Calculated properties

formula & symmetry & case & functional & remark & result & lab value \\
\hline
Sn2InSbTe5 & Cmc21 & - & HSE06 & - & calculated band-gap energy 1.1 eV & - \\
Ba5AgZn4 & P4/mmm & - & BEEF-vdW & - & density of electronic states g(E) within roughly 0.2 eV on either side of the Fermi level 0.888 states/eV per atom & - \\
NbSeSI$_{2}$ & P-1 & sheet, 1-layer & r²SCAN+D3(BJ) & - & IP 5.5 eV & - \\
Hg3Se2Cl2 & I213 & P substituting for Se, 1 in 8 & HSE06 & - & calculated electronic gap between occupied and empty levels 1.430 eV; total spin moment per cell 1 Bohr magnetons; maximum atom-resolved spin moment 0.291 Bohr magnetons & - \\
Zr6CO2 & P-31m & (10-10) surface, 9.7 Å film & r²SCAN+rVV10 & - & density of electronic states g(E) within roughly 0.2 eV on either side of the Fermi level 0.798 states/eV per atom & - \\
(11-20) Sc$_{4}$C$_{2}$F surface & R-3m & 8.2-Å-thick slab & HISS & - & calculated band-gap energy 0.0 eV & - \\
Ni$_{4}$AgAl$_{5}$ & P4/mmm & - & optB86b-vdW & - & density of electronic states g(E) within roughly 0.2 eV on either side of the Fermi level 0.368 states/eV per atom & - \\
Pd$_{5}$SnSe & P4/mmm & neutral Pd monovacancy (VPd) (12-fold site), calculated in a cell of 28 atoms & r²SCAN & - & density of electronic states g(E) within roughly 0.4 eV on either side of the Fermi level 0.560 states/eV per atom & - \\
Ta$_{2}$W$_{3}$ & Fmmm & - & PET-MAD-S 1.6 (machine-learned potential) & - & volume per atom 17 Å3/atom & - \\
scheelite-type calcium selenate & - & neutral Se monovacancy (VSe), relative to the pure elements, supercell of 24 atoms & MS2 & doubtful: it includes the strain energy of another functional's geometry & ΔE$_{f}$ 6.2 eV & - \\
MgCdZnSe3 & Cm & neutral Se vacancy (next to 1 Cd, 1 Mg and 2 Zn), 36-atom cell, from the pure elements & optB86b-vdW & doubtful: it includes the strain energy of another functional's geometry & ΔE$_{f}$ 3.0 eV & - \\
zirconium diiodide & - & neutral Zr monovacancy (VZr) in a sheet, calculated in a cell of 36 atoms & HSE06 & doubtful: a hybrid seldom loses a moment, so this one has probably kept a false state from its start & calculated maximum gap around the Fermi energy 0.710 eV; calculated electronic gap between occupied and empty levels 0.710 eV; total spin moment per cell 0.000 Bohr magnetons; maximum atom-resolved spin moment 0.000 Bohr magnetons & - \\
ordered In$_{0.5}$Al$_{0.5}$I$_{2}$ & P2$_{1}$/m & neutral Al-on-In antisite (AlIn), calculated in a cell of 24 atoms & HSE06 & - & calculated maximum gap around the Fermi energy 3.342 eV; calculated electronic gap between occupied and empty levels 3.342 eV & - \\
defect chalcopyrite zinc gallium selenide & I-4 & In dopant on a Zn site (InZn), substitution level 1/5 & r²SCAN & - & calculated maximum gap around the Fermi energy 1.774 eV; calculated electronic gap between occupied and empty levels 0.000 eV & undoped ZnGa2Se4 (defect chalcopyrite, I-4): band gap = 2.2 eV (298 K, approximate) \\
Al3N2P & Cm & neutral P vacancy (site 2 of 2), 36-atom cell, from the pure elements & r²SCAN & - & ΔE$_{f}$ 1.9 eV & - \\
AcFBrI & R3m & sheet, 1-layer & TASK & doubtful & electron affinity (EA) 1.8 eV & - \\